DFT results

Compound & System & Theory & Remark & Result \\
\hline
SiO$_2$(101) (α-cristobalite, 4.9 F nm⁻²) & surface F atom (bonded to Si; 0.5 Å below the surface's top heavy atom; one of 4 alike) & r²SCAN ΔSCF on r²SCAN+rVV10 geometries & its lab check passed, but had no case like this & F 1s core-electron binding energy (CEBE) relative to vacuum after calibration to a single measured line 693.37 eV \\
clean surface of InGaZnO$_4$ in the amorphous phase & F atom (bonded to Si, and to In of the surface) of intact adsorbed SiF4, coverage 0.86 per nm² & PBEsol ΔSCF on r²SCAN+rVV10 geometries & its lab check passed, but had no case like this; one small patch, and a learned potential made the glass & F 1s binding energy (referenced to the vacuum level of the adsorbate-free surface, calibrated to one measured line) 691.28 eV \\